Calculated properties

## ZrCuGeAs in P4/nmm
r2SCAN results
mean Bader basin volume (Zr): 14.1 Å³
mean Bader basin volume (Cu): 12.3 Å³
mean Bader basin volume (Ge): 19.3 Å³
mean Bader basin volume (As): 20.9 Å³

## ScHf2Ni4Ge4 in Immm
r2SCAN results
electrons per atom (filled shells, Sc 3d): 2.0
band centre from the Fermi level (filled shells, Sc 3d): -2.20 eV
electrons per atom (filled shells, Hf 5d): 3.1
band centre from the Fermi level (filled shells, Hf 5d): -3.03 eV
electrons per atom (filled shells, Ni 3d): 8.9
band centre from the Fermi level (filled shells, Ni 3d): -2.26 eV